Simulation summary

Formula  Symmetry  System  Functional  Result
Mn3B2  P4/mbm  (101) surface plane, film 7.7 angstroms in thickness  PET-OMat-S (machine-learned potential)  surface energy 3.11 J/m²
Ni3GaB  R-3m  -  DFT-PBEsol  volume 10.7 Å³ per atom
L12 Pt3Pb  -  -  DFT-HSE06  calculated band gap 0.00 eV
Hf3Ti2C5  Immm  -  DFT-PBEsol  lowest optical phonon at the zone centre (negative if imaginary) 133.3 cm⁻¹
Sc4Ag2ZnGa  R-3m  (11-20) surface plane, film 7.1 angstroms in thickness  HISS  calculated band gap 0.00 eV
YSc2In2N5  I4/mmm  (110) surface plane, film 4.6 angstroms in thickness  vdW-DF3-opt2  ionization potential 3.94 eV
AcGaF6  R-3m  neutral O interstitial, 24-atom cell  DFT-HSE06  calculated widest gap near the Fermi level 4.521 eV; calculated gap between filled and empty levels 4.521 eV; net spin moment of the cell 2 μB; largest spin moment on one atom 1.632 μB
Ti4FeNi  Cmmm  -  EAM (force field)  lowest optical phonon at the zone centre (negative if imaginary) 68.86 cm⁻¹
Sc2RuIr  Fm-3m  (110) surface plane, film 4.5 angstroms in thickness  DFT (LDA)  work function 4.43 eV
NiAu4Cu5  P4/mmm  (110) surface plane, film 4.1 angstroms in thickness  AM05  calculated band gap 0.00 eV
InAl2PSb2  P3m1  (11-20) surface plane, film 10.7 angstroms in thickness  DFT (LDA)  surface energy 0.53 J/m²
Li2CdSiS4  I-4  -  r2SCAN+D4  hole mass (harmonic mean over directions) 1.442 m_e